Compound	System	Theory	E_vac − E_CBM [eV]
gallium sesquioxide (Ga2O3)	slab model of the (100) surface, about 12 Å thick, with Al for the outermost Ga	RPBE	3.8